DFT results

When rutile TiO2 with 2 Al_Ti and 1 V_O per 16-f.u. cell (most stable configuration found, pseudomorphic (110) film on RuO2, Cm symmetry, parent rutile axes a ≤ b, monodomain, 0 K, fixed strain) is calculated with LDA (remark: the same calculation in r2SCAN+rVV10 missed its lab check; the rutile cell can't hold a distortion that may lower it; for one orientation of the dopants; the cell is polar, so this may be a frozen ferroelectric's response; undoped rutile TiO2 comes out much too soft), the minimum eigenvalue of the total (electronic + ionic) dielectric tensor is 61.0, the middle eigenvalue of ε_static is 69.7 and the largest principal zero-frequency dielectric constant is 81.7. When an O atom (bonded to 2 Ga and 1 Zn; 2.88 Å from the defect) at an O vacancy (charge +2; the missing O was bonded to 1 Ga and 3 Zn; nearest metals Zn at 2.2 Å, Ga at 2.5 Å, Zn at 2.6 Å, Zn at 2.7 Å and Zn at 3.4 Å) in amorphous oxide with a metal composition of In:Ga:Zn = 1:3:6 is calculated with LAK on r2SCAN geometries (remark: such values missed their lab check; a learned potential made the glass), the C_Q(¹⁷O) is 5.19 MHz.